Simulation summary

(0 0 1)-oriented LiS2Sb surface [C2/c, no. 15], 10.9-Å-thick slab
functional: PBE+D3(BJ)
remark: doubtful: it includes the strain energy of another functional's geometry
surface energy: 0.64 J m⁻²

AuCu2Sn3 [C2/m], (110) surface, 12.4 Å film
functional: PET-OMAD-S (machine-learned potential)
surface energy: 0.86 J m⁻²

(0 1 0)-oriented Cl4MnNa2 surface [Pbam, no. 55], 18.1-Å-thick slab
functional: PBE+U
remark: doubtful: it includes the strain energy of another functional's geometry
surface energy: 0.22 J m⁻²

KF [Fm-3m], (001) surface, 8.1 Å film
functional: SevenNet-l3i5+D3(BJ) (machine-learned potential)
surface energy: 0.34 J m⁻²

TiPt8 [I4/mmm], (001) surface, 7.9 Å film
functional: r2SCAN
remark: doubtful: it includes the strain energy of another functional's geometry
surface energy: 2.28 J m⁻²

CoNiSi2 [Pmn21], (010) surface, 5.2 Å film
functional: MACE-MPA-0 (machine-learned potential)
surface energy: 2.17 J m⁻²

(1 1 0)-oriented gallium(III) arsenide surface, 22.0-Å-thick slab
functional: PBE
remark: doubtful: it includes the strain energy of another functional's geometry
surface energy: 0.60 J m⁻²
observed: surface energy 0.73 J/m² (single crystal, (110) face, indentation bend fracture)

CaGa2As2 [R-3m], (11-20) surface, 8.1 Å film
functional: PET-OMat-S (machine-learned potential)
surface energy: 0.66 J m⁻²

(0 1 0)-oriented ordered Ge0.5Si0.5O2 surface [Cmmm, no. 65], 12.3-Å-thick slab
functional: rigid-ion Morse (force field)
surface energy: 1.85 J m⁻²

(1 0 0)-oriented O6Sr2TiZr surface [I4/m, no. 87], 11.2-Å-thick slab
functional: PBE+U
remark: doubtful: it includes the strain energy of another functional's geometry
surface energy: 0.96 J m⁻²

(11-20)-oriented ordered Ta0.5Nb0.5C surface [P-6m2, no. 187], 5.5-Å-thick slab
functional: LDA
remark: doubtful: it includes the strain energy of another functional's geometry
surface energy: 2.49 J m⁻²

Co3Cu [Pm-3m], (111) surface, 4.1 Å film
functional: PW91
remark: doubtful: it includes the strain energy of another functional's geometry
surface energy: 1.78 J m⁻²

(0 1 0)-oriented CdMgO3Zn surface [Cm, no. 8], 8.3-Å-thick slab
functional: r²SCAN+D3(BJ)
remark: doubtful: it includes the strain energy of another functional's geometry
surface energy: 1.32 J m⁻²

(11-20)-oriented AgCu3Pt surface [R3m, no. 160], 5.5-Å-thick slab
functional: EAM (force field)
surface energy: 1.75 J m⁻²

(11-20)-oriented LuNi2Sb2Sc surface [R3m, no. 160], 8.6-Å-thick slab
functional: SevenNet-l3i5+D3(BJ) (machine-learned potential)
surface energy: 1.63 J m⁻²

(1 1 0)-oriented ordered LiCl0.5Br0.5 surface [P4/mmm, no. 123], 21.4-Å-thick slab
functional: TPSS
remark: doubtful: it includes the strain energy of another functional's geometry
surface energy: 0.09 J m⁻²